First-principles data

yttrium at the coincidence-lattice interface of copper (111) with the oxygen-terminated (0001) face of α-quartz SiO2, lowest-energy site, one solute atom per 0.66 nm², 4:1 surface unit cell match, twist angle 0°, SiO2 strain 2.8% and 2.8% by r2SCAN (remark: an idealized interface, with no sites tried inside the SiO2) → shortest Y-O distance from the solute 2.12 Å, shortest Y-Cu distance from the solute 2.77 Å, Bader charge of the Y solute 2.16 e, Voronoi volume of the Y solute 14.3 Å³